Task: estimate the PBE0-D3(BJ)/SMD//B3LYP-D4 with 12 explicit outer waters result for the formation of [La(NH2OH)(H2O)7]³⁺ from [La(H2O)9]³⁺ and NH2OH in aqueous solution with release of 2 H2O (ligand, in any protonation state: hydroxylamine) (remark: the same calculation in ωB97M-V/SMD missed its lab check; the method's mean absolute error on like measurements is 2.2 log units).
Answer: log10 of the stability constant at 25 °C 5.0

Q: What does r²SCAN give for an O atom (bonded to 1 In and 2 Zn; 3.54 Å from the defect) at an O vacancy holding two H (charge +2; as one H on metal and a hydroxyl; the missing O was bonded to 2 In and 2 Zn; nearest metals In at 2.2 Å, In at 2.6 Å, Zn at 2.7 Å, Zn at 3.0 Å and In at 3.8 Å) in amorphous In-Ga-Zn oxide (In:Ga:Zn = 2:1:2) (remark: such values missed their lab check; a learned potential made the glass; the structure isn't a minimum in HSE06)?
A: The C_Q (e²qQ/h) of ¹⁷O is 4.49 MHz and the EFG asymmetry parameter η is 0.81.

Q: What does HSE06-D3(BJ)//r²SCAN+rVV10 with a ωB97M-V cluster correction give for the etch step Br2(g) → Br (held as an anion, near the surface but with no covalent bond to it) + Br (on its neighbour Si and the site's own Si), with the surface's Si-Si (the named bond) parted (the first reaction of Br2 near the Si-Si back bond of (*Si)2SiBr2; once the site has reacted with 1 Br2) on Si(100)-(2×1), with one Br on each dimer atom (1.18 nm² cell) (remark: not checked against measurements; includes the strain of a crowded layer; one ligand starts as a bridge to another atom)?
A: The adsorption energy E_ads prior to reaction, with negative values for exothermic adsorption is -0.23 eV and the ΔE_rxn (separated reactants → product) is 1.03 eV.

Q: What does rev-vdW-DF2 give for the reaction MoO2Br2* + SiCl3* → MoO2Br* + SiBrCl3* on Si-terminated hexagonal MoSi2(10-11) (remark: this method puts whole depositions too far uphill)?
A: The reaction energy at infinite separation of the adsorbed species is 0.42 eV.

Q: What does PBE0-D3(BJ)//ωB97X-D3(BJ) give for the gas-phase dissociation nPrSH → CH2CH2SH + CH3 (parent molecule: 1-propanethiol) (remark: not checked against measurements)?
A: The BDE(0 K) is 3.65 eV.

Q: What does transition-state theory on optB88-vdW//r²SCAN+rVV10 give for RuO4 adsorbed on a full inhibitor layer of 1,3-dimethylimidazol-2-ylidene (bound by IMe → C5H7N2* + ½ H2; 3.4 per nm²) on bare Cu(111) (1.48 nm² cell) (remark: not checked against measurements; the inhibitors move aside, over an unknown barrier; with estimated vibrations)?
A: The molecular desorption activation energy from the local Arrhenius slope at 250 °C is 2.61 eV, the log10 of the rate coefficient for molecular desorption in s⁻¹ at 150 °C is -14.1, the log10 of the rate coefficient for molecular desorption in s⁻¹ at 250 °C is -8.1 and the log10 of the rate coefficient for molecular desorption in s⁻¹ at 350 °C is -4.1.

Q: What does transition-state theory on r²SCAN+rVV10 with PBEsol's prefactor give for a single Ru adatom on Ru(0001) with Sb in a quarter of its top layer (remark: not checked against measurements; functionals disagree on its spin; the slab's magnetism may be an artefact; the added element's arrangement is assumed)?
A: The hopping rate per path in the easiest direction at 25 °C is 780 s⁻¹, the hopping rate per path in the easiest direction at 100 °C is 63000 s⁻¹, the hopping rate per path in the easiest direction at 250 °C is 9.5e+06 s⁻¹ and the hopping rate per path in the easiest direction at 400 °C is 1.5e+08 s⁻¹.

Q: What does rev-vdW-DF2//r²SCAN+rVV10 give for the reaction O-H* + Ge2H6 → O-GeH2(GeH3)* + H2 on methyl-terminated amorphous SiO2 with residual OH (2.8 Si-CH3 and 1.4 OH per nm²), a model of SiOCH (cell footprint 1.45 nm²) (remark: not checked against measurements; one patch of a glass that a learned potential made; the slab may have a lower form)?
A: The energy of the adsorbed products relative to the separated reactants is -0.45 eV, the ΔE, separated reactants → separated products is -0.38 eV and the reaction energy for desorption of the gaseous product is 0.06 eV.

Q: What does r²SCAN-D4//ωB97X-D3(BJ) give for the dissociation of OsO2Cl into OsOCl and O in the gas phase (remark: not checked against measurements; includes a large, rough spin-orbit shift)?
A: The BDE(0 K) is 6.37 eV.

Task: estimate the transition-state theory on optB88-vdW//r²SCAN+rVV10 result for bis(tert-butylimido)bis(dimethylamido)molybdenum adsorbed on a full inhibitor layer of butylphosphonic acid (bound by BuPO3H2 → PC4H10O3* + ½ H2; 5.6 per nm²) on clean (100) surface of TiN (cell footprint 1.78 nm²) (remark: not checked against measurements; its electronic state is in doubt; with estimated vibrations).
Answer: log10 of the rate coefficient for molecular desorption in s⁻¹ at 150 °C 11.3 and log10 of the rate coefficient for molecular desorption in s⁻¹ at 250 °C 12.9

Q: What does r²SCAN+rVV10 give for wurtzite-type Al0.75Sc0.25N with calcium substituted on 2.08% and zirconium on 2.08% of the cation sites (unstressed single-domain crystal, disorder represented by a single Al34Sc12ZrCaN48 quasirandom cell) (remark: not checked against measurements)?
A: The elastic stiffness coefficient c11 (Voigt notation) is 316 GPa, the elastic stiffness coefficient c12 (Voigt notation) is 146 GPa, the elastic stiffness coefficient c13 (Voigt notation) is 129 GPa, the elastic stiffness coefficient c33 (Voigt notation) is 242 GPa and the elastic stiffness coefficient c44 (Voigt notation) is 100 GPa.

Task: estimate the transition-state theory on optB88-vdW//r²SCAN+rVV10 result for hexanethiol adsorbed on amorphous HfO2 with 6.7 OH per nm² (1.19 nm² cell, gas at 10 Pa) (remark: not checked against measurements; one patch of a glass that a learned potential made).
Answer: base-10 logarithm of the equilibrium fractional coverage of the intact adsorbate at 250 °C, without reactions -1.7

Q: What does r²SCAN+rVV10//rev-vdW-DF2 give for the Langmuir–Hinshelwood step acac(a) + NH3(a) → Hacac(a) + NH2(a) over Ni(111) (Hacac: acetylacetone (enol), acac: acetylacetonate) (remark: the same calculation in rev-vdW-DF2 missed its lab check)?
A: The transition-state energy relative to the separately adsorbed reactants is 0.98 eV.

Task: estimate the transition-state theory on rev-vdW-DF2//r²SCAN+rVV10 result for H2O adsorbed on a full inhibitor layer of chlorotrimethylsilane (bound by SiMe3Cl → SiC3H9* + Cl*; 2.0 per nm²) on bare W(110) (1.48 nm² cell, gas at 10 Pa) (remark: r2SCAN+rVV10 missed its lab check on layers' densities and losses; includes a rearrangement of the surface).
Answer: base-10 logarithm of the equilibrium fractional coverage of the intact adsorbate at 250 °C, without reactions -7.3

Q: What does CCSD(T)//ωB97X-D3(BJ) give for the dissociation of SiH3(OH) into SiH2(OH) and H in the gas phase (remark: not checked against measurements)?
A: The BDE(0 K) is 3.95 eV.

Q: What does ωB97M-V//ωB97X-D3(BJ) give for the gas-phase DEA reaction BCl2I + e⁻ → BClI + Cl⁻ (remark: not checked against measurements)?
A: The thermodynamic energy threshold E_thr at 0 K is 1.52 eV.

Task: estimate the binary-encounter-Bethe (BEB) theory on Hartree-Fock orbitals with an ωB97M-V threshold result for gaseous GeOCl2 (name: dichlorooxogermanium) (remark: not checked against measurements).
Answer: 12 eV total electron ionisation (EI) cross-section 0.0987 Å², 15 eV total electron ionisation (EI) cross-section 0.722 Å², 20 eV total electron ionisation (EI) cross-section 2.99 Å², 30 eV total electron ionisation (EI) cross-section 6.28 Å², 50 eV total electron ionisation (EI) cross-section 9.09 Å² and 70 eV total electron ionisation (EI) cross-section 9.77 Å²

Task: estimate the non-spin-polarized r²SCAN+rVV10//rev-vdW-DF2 result for cleavage of adsorbed CH2CHCHC into adsorbed CHCHCHC and H on NbSi2(10-12) (remark: the same calculation in rev-vdW-DF2 missed its lab check; these minima needn't be the lowest).
Answer: forward energy barrier measured from the nearest reactant-side minimum along the reaction path 0.699 eV and reverse activation energy relative to the adjacent product-side local minimum 0.969 eV

Q: What does rev-vdW-DF2 give for the reaction cyclo[CCHCHCHCH]* → cyclo[CCCHCHCH]* + H* on Si-terminated CoSi2(111) (remark: not checked against measurements)?
A: The reaction energy at infinite separation of the adsorbed species is 0.09 eV.

Q: What does DD-RSH-CAM give for La on In's site in bixbyite In2O3 (Ia-3) (on the 24d site with 6 O neighbours at a mean 2.19 Å)?
A: The shortest La–O bond length, q = +2 is 2.30 angstrom, the off-centre displacement of the La atom at charge +2 is 0.17 angstrom, the shortest La–O bond length, q = +1 is 2.23 angstrom, the off-centre displacement of the La atom at charge +1 is 0.08 angstrom, the shortest La–O bond length, q = 0 is 2.29 angstrom and the off-centre displacement of the La atom at charge 0 is 0.06 angstrom.

Task: estimate the PBEsol on HSE06 geometries result for As on O's site in wurtzite ZnO (P63mc) (charge +1, spin 1, about C1 symmetry, nucleus: As with 4 Zn at 2.35 to 2.47 Å, part of the defect and with the most spin).
Answer: eQV_zz/h at the ⁷⁵As nucleus -238 MHz and ∫(ρ↑ − ρ↓) dV over the atom's Voronoi cell 0.925 electrons

Task: estimate the r²SCAN+rVV10 result for the reaction N-H* + MoF6 → N-MoF5* + HF on amorphous Si3N4 with 4.3 × 10¹⁴ F/cm² and 4.3 × 10¹⁴ NH/cm² (cell footprint 1.16 nm²) (remark: this method missed its lab check on barriers; its edge-sharing tetrahedra may be unusually reactive; one patch of a glass that a learned potential made; the slab has a lower form).
Answer: activation barrier from the adsorbed state 1.04 eV and apparent barrier (transition state vs. separated reactants) 0.41 eV

Task: estimate the DD-PBE0 on HSE06 geometries result for a H–Cl defect pair (H_{i}–Cl_{C}) in 4H-SiC (P6_3mc, hexagonal) (4H host, S = 1/2 center on the quasi-cubic carbon lattice site, net charge +1, near-C1 geometry).
Answer: integrated spin density summed over all C sites 0.25 electrons, integrated spin density summed over all Cl sites 0.02 electrons, integrated spin density summed over all H sites 0.00 electrons and integrated spin density summed over all Si sites 0.72 electrons

Q: What does CCSD(T)//ωB97X-D3(BJ) give for the gas-phase dissociative ionization e⁻ + GeCl(OH)3 → GeCl(OH)2 + OH⁺ + 2 e⁻ (remark: not checked against measurements)?
A: The thermodynamic energy threshold E_thr at 0 K is 17.41 eV.